stack of two identically oriented WSe₂ monolayers gliding from the AbA BcB to the AbA CaC arrangement, vertical pressure P_z = 2 GPa, site labels in bottom-up order, uppercase anions / rev-vdW-DF2 (remark: not checked against measurements) / lattice constant a (taken from the isolated layer and kept fixed) 3.299 Å / change in electrostatic potential difference across the slab (vacuum above minus vacuum below) 157.9 mV / 2D switchable OOP polarization (half the absolute change in dipole moment per area) 0.699 pC/m / C11 (2D, monolayer) 124.9 N/m / C12 (2D, monolayer) 22.6 N/m
0°-twist heterobilayer with HfS₂ above GaS shifted laterally from AbbA BcA to AbbA CaB stacking, stacking sequence read from the bottom up, capital letters denote anions, lattice-matched by strain / optB86b-vdW (remark: not checked against measurements) / lattice parameter a 3.602 Å / change in electrostatic potential difference across the slab (vacuum above minus vacuum below) 66.7 mV / 2D switchable OOP polarization (half the absolute change in dipole moment per area) 0.295 pC/m
an antiparallel bilayer of HfSe2 sliding from AbC AcB to AbC BaC stacking, at +2% biaxial strain, sites lettered from the bottom, anions in capitals / DFT-LDA (remark: not checked against measurements) / lattice parameter fixed to that of the isolated monolayer at the same strain 3.748 Å / change in electrostatic potential difference across the slab (vacuum above minus vacuum below) -177.1 mV / 2D switchable OOP polarization (half the absolute change in dipole moment per area) 0.784 pC/m / barrier height along the sliding path 12.57 meV per unit cell / interlayer sliding barrier per unit area 1.033 meV/Å^2 / critical shear stress for interlayer sliding 242 MPa
an antiparallel bilayer of PtSe2 on GaSe sliding from AbbA BaC to AbbA CbA stacking, sites lettered from the bottom, anions in capitals, strained to a common lattice / r2SCAN+rVV10 (remark: not checked against measurements) / lattice parameter a 3.719 Å / biaxial lattice strain on GaSe -0.85 % / biaxial lattice strain on PtSe₂ 0.86 % / change in electrostatic potential difference across the slab (vacuum above minus vacuum below) -75.8 mV / 2D switchable OOP polarization (half the absolute change in dipole moment per area) 0.336 pC/m / interlayer binding energy (in AbbA BaC stacking) 16.48 meV/Å²
1L-WSe₂/1L-MoSe₂/1L-WSe₂ (AbA BaB AbA), stacking sequence read from the bottom up, capital letters denote anions, lattice-matched by strain / rev-vdW-DF2 (remark: not checked against measurements) / lattice parameter a 3.297 Å / interlayer adhesion energy per interface 23.05 meV/Å^2 / potential step ΔV (upper minus lower vacuum) 0.0 mV / out-of-plane 2D polarization (positive upward) 0.000 pC/m
an antiparallel bilayer of InSe sliding from AbbA BaaB to AbbA CbbC stacking, sites lettered from the bottom, anions in capitals / optB86b-vdW (remark: not checked against measurements) / lattice constant a (taken from the isolated layer and kept fixed) 4.022 Å
a parallel bilayer of MoSe2 sliding from AbA BcB to AbA CaC stacking, under a vertical pressure of 1 GPa, sites lettered from the bottom, anions in capitals / optB86b-vdW (remark: not checked against measurements) / lattice constant a (taken from the isolated layer and kept fixed) 3.291 Å / change in electrostatic potential difference across the slab (vacuum above minus vacuum below) 131.0 mV / 2D switchable OOP polarization (half the absolute change in dipole moment per area) 0.580 pC/m / C11 (2D, monolayer) 116.4 N/m / C12 (2D, monolayer) 25.3 N/m
antiparallel bilayer of SnS2 on H-MoTe2 sliding from AbA BaC to AbA CbA stacking, stacking sequence read from the bottom up, capital letters denote anions, lattice-matched by strain / r2SCAN+rVV10 (remark: not checked against measurements) / lattice parameter a 3.593 Å / biaxial strain of the H-MoTe2 layer 1.6 % / biaxial lattice strain on SnS₂ -1.71 % / change in electrostatic potential difference across the slab (vacuum above minus vacuum below) 15.5 mV / 2D switchable OOP polarization (half the absolute change in dipole moment per area) 0.069 pC/m / AbA BaC interlayer binding energy 18.88 meV/Å^2